Computed values

| Crystal | Space group | Case | Method | Remark | Result |
|---|---|---|---|---|---|
| rutile SnO2 | - | (001) facet, slab thickness = 4.8 Å | PBE | doubtful: it includes the strain energy of another functional's geometry | surface formation energy 1.92 J/m² |
| NiCo3B2 | Fmm2 | (110) facet, slab thickness = 7.2 Å | PBE | - | work function Φ 4.67 eV |